DFT results

We ran HSE06 on r²SCAN geometries on an O atom (bonded to 1 In and 2 Ga; 2.37 Å from the defect) at an O vacancy holding one H (charge -1; as H on metal; the missing O was bonded to 2 In, 1 Ga and 1 Zn; nearest metals Zn at 1.7 Å, Ga at 1.7 Å, In at 2.0 Å, In at 2.3 Å and Zn at 3.2 Å) in InGaZnO₄ quenched into the amorphous state at 3 K ps⁻¹ (remark: such values missed their lab check; a learned potential made the glass; it may ionize in a larger cell; metals trap two of the electrons, and in HSE06 such forms are almost never as stable as charge +1) and found that its C_Q(¹⁷O) is 3.98 MHz.